First-principles data

Within r²SCAN on r²SCAN+rVV10 geometries, an O atom (in a molecule with no bond to the surface; bonded to H and C; accepting 2 H bonds from O, donating an H bond to O) of intact adsorbed tBuOH on α-cristobalite SiO2(101) slab with single (Q3) silanols at a coverage of 4.9 nm⁻² (adsorbate coverage of 0.61 per nm²) is found to have a ground-state Bader charge of O of -1.24 e, a Bader charge of O with the core hole (hole charge included) of -0.76 e and a Bader electron gain ΔN of the adsorbate in response to core ionization (overestimates the transferred charge) of 0.13.
An O atom (bonded to Ru, and to Ti of the surface; one of 2 alike) of intact adsorbed RuO4 on clean anatase TiO2(101) (adsorbate coverage of 0.86 per nm²) was studied in r²SCAN on r²SCAN+rVV10 geometries (remark: less sure, as electrons probably drifted into a level that the hole pulls down), where its Bader charge of O with the core hole (hole charge included) equals -0.47 e and its Bader electron gain ΔN of the adsorbate in response to core ionization (overestimates the transferred charge) equals 0.48.